Q: What does an optimally tuned hybrid (PBE-based) give for trigonal SrZrTeO6 [P312]?
A: The tuned fraction of short-range exact exchange is 26.4 % and the ⟨r²⟩ − ⟨r⟩² of the Wannier function used for tuning is 1.54 Å².

Q: What does r2SCAN give for BaSrO2 [Fd-3m]?
A: The E_f is -2.81 eV atom⁻¹.

Task: estimate the r2SCAN+U result for vanadomalayaite (CaVSiO5).
Answer: spin-spiral stabilization energy relative to the most stable collinear configuration 0.0 meV per magnetic atom, proportion of the spin-twist energy penalty cancelled by competing interactions 30 %, angular deviation δθ from collinearity for the nearest twisted spin pair in the magnetic spiral 0.00 degrees and magnitude of the spin-spiral wave vector q 0 ° per nm

Q: What does r2SCAN give for AgAsSe [Pnma]?
A: The shear modulus μ is 11 GPa and the tensile modulus is 30 GPa.

Q: What does r2SCAN give for tetragonal NaCa2 [P4/nmm]?
A: The shear modulus μ is 7 GPa and the tensile modulus is 19 GPa.

Task: estimate the r2SCAN+rVV10 result for a (01-15) slab of rhombohedral ordered MgTe0.25Se0.75 [R-3m].
Answer: γ_surf 0.52 J m⁻²

Measurements on Mg3Si2O5(OH)4 (serpentine) find a formation enthalpy of -1018.8 kcal/mol (single crystal, 298 K).
Q: What does r2SCAN+rVV10 give for lizardite-1T (Mg3Si2O5(OH)4)?
A: The E_f is -2.46 eV atom⁻¹.

Q: What does r2SCAN give for a (311) slab of zinc aluminate spinel [Fd-3m] (remark: may be polar)?
A: The γ_surf is 1.96 J m⁻².

Q: What does r2SCAN give for a (201) slab of L10 iron palladium?
A: The work function φ is 4.36 eV.

Q: What does r2SCAN+U give for monoclinic Ag5Cr2F12 [C2/m]?
A: The density ρ is 5.32 g/cc and the energy above the lowest-energy combination of other phases is 51 meV per atom.

Task: estimate the r2SCAN result for tetragonal CaIF [P4/nmm].
Answer: bulk modulus K 19 GPa

Q: What does r2SCAN give for A-site-ordered perovskite YCu3Fe4O12?
A: The calculated bandgap is 0.00 eV.